Q: What does a mean-field microkinetic model on optB88-vdW//rev-vdW-DF2 (worse than guessing on published processes) give for thermal ALD of TiSi on Si-terminated TiSi(210) (axes b < c < a) from Ti(CH3)2Cp2, then SiH3Cl (doses: 10 Pa for 2 s then 100 Pa for 10 s, with 5 s purges) (remark: this model missed its lab check; growth from the precursor alone may be false; the model has no sink for the precursor's carbon, so any that stays limits growth; no growth of TiSi, with solid SiC favoured; that may be false, as this functional puts deposition too far uphill)?
A: The net Si atom uptake per ALD cycle at 100 °C is 0.00 atoms/nm², the net Ti atom uptake per ALD cycle at 100 °C is 0.00 atoms/nm², the net Si atom uptake per ALD cycle at 200 °C is 0.00 atoms/nm², the net Ti atom uptake per ALD cycle at 200 °C is 0.00 atoms/nm², the net Si atom uptake per ALD cycle at 300 °C is 0.00 atoms/nm² and the net Ti atom uptake per ALD cycle at 300 °C is 0.00 atoms/nm².